Formula & Symmetry & Theory & Result \\
\hline
Mg$_2$Ni$_7$ & C2/m, no. 12 & r2SCAN meta-GGA & Ni 3d partial density of states at the Fermi level per eV per Ni atom 0.86 \\
Sc3In3UTe8 & R-3m, no. 166 & r2SCAN+rVV10 & Te 5p partial density of states at the Fermi level per eV per Te atom 0.082 \\
CaZrTiIr$_2$ & I-4m2, no. 119 & r2SCAN meta-GGA & Ca 3d partial density of states at the Fermi level per eV per Ca atom 0.38; Zr 4d partial density of states at the Fermi level per eV per Zr atom 0.93; Ti 3d partial density of states at the Fermi level per eV per Ti atom 1.31; Ir 5d partial density of states at the Fermi level per eV per Ir atom 0.20 \\
SrIr3Si2 & P6/mmm & r2SCAN meta-GGA & Sr 4d partial density of states at the Fermi level per eV per Sr atom 0.19; Ir 5d partial density of states at the Fermi level per eV per Ir atom 0.32; Si 3p partial density of states at the Fermi level per eV per Si atom 0.20 \\
SrMg$_5$Ge$_3$ & Cmcm, no. 63 & r2SCAN meta-GGA & Sr 4d partial density of states at the Fermi level per eV per Sr atom 0.018; Ge 4s partial density of states at the Fermi level per eV per Ge atom 0.001; Ge 4p partial density of states at the Fermi level per eV per Ge atom 0.063 \\
Er$_2$CoSi$_2$ & C2/m, no. 12 & r2SCAN meta-GGA & Er 5d partial density of states at the Fermi level per eV per Er atom 0.49; Co 3d partial density of states at the Fermi level per eV per Co atom 0.55; Si 3p partial density of states at the Fermi level per eV per Si atom 0.15 \\
fluorite-type PuH$_2$ & - & r2SCAN meta-GGA & Pu 6d partial density of states at the Fermi level per eV per Pu atom 0.025; Pu 5f partial density of states at the Fermi level per eV per Pu atom 0.023; H 1s partial density of states at the Fermi level per eV per H atom 0.00 \\
PdGaAl & I4mm & r2SCAN meta-GGA & Pd 4d partial density of states at the Fermi level per eV per Pd atom 0.15; Ga 4s partial density of states at the Fermi level per eV per Ga atom 0.092; Ga 4p partial density of states at the Fermi level per eV per Ga atom 0.15; Al 3p partial density of states at the Fermi level per eV per Al atom 0.15 \\
MgNi$_4$Al$_8$ & I4/mmm, no. 139 & r2SCAN meta-GGA & Ni 3d partial density of states at the Fermi level per eV per Ni atom 0.34; Al 3p partial density of states at the Fermi level per eV per Al atom 0.25 \\
Zr$_3$Mn$_2$Pd & P4/mmm, no. 123 & r2SCAN meta-GGA & Zr 4d partial density of states at the Fermi level per eV per Zr atom 0.79; Mn 3d partial density of states at the Fermi level per eV per Mn atom 0.50; Pd 4d partial density of states at the Fermi level per eV per Pd atom 0.19 \\
BaCa$_4$Zn$_2$ & Cmmm, no. 65 & r2SCAN meta-GGA & Ba 5d partial density of states at the Fermi level per eV per Ba atom 1.57; Ca 3d partial density of states at the Fermi level per eV per Ca atom 0.67; Zn 3d partial density of states at the Fermi level per eV per Zn atom 0.004 \\
Ba$_2$NiCuIn$_6$ & R-3m, no. 166 & r2SCAN meta-GGA & Ba 5d partial density of states at the Fermi level per eV per Ba atom 0.43; Ni 3d partial density of states at the Fermi level per eV per Ni atom 0.45; Cu 3d partial density of states at the Fermi level per eV per Cu atom 0.15; In 5s partial density of states at the Fermi level per eV per In atom 0.086; In 5p partial density of states at the Fermi level per eV per In atom 0.27 \\